Simulation summary

We ran RPBE on r2SCAN geometries on a Sb-on-Ru substitution in cubic RuSi (No. 221) (rich limits set by the pure elements or spontaneous vacancies, ignoring other compounds) (remark: not checked against measurements; may not be converged with the cell's size) and found that its solution energy (Ru-rich, Sb from bulk Sb) is 5.62 eV and its solution energy (Si-rich, Sb from bulk Sb) is 5.15 eV. We ran RPBE on r2SCAN geometries on Mn at an interstitial site in hexagonal Pd2Si (No. 189) (remark: not checked against measurements) and found that its solution energy (against bulk Mn) is 0.48 eV.